DFT results

Calculations on InMn2 (Cmcm) with hybrid DFT (HSE06) (remark: not the ground state; doubtful: it relaxed to a cell whose proportions differ from the given one's by over 8%) yield a magnetic moment of 2.79 μ_B/atom.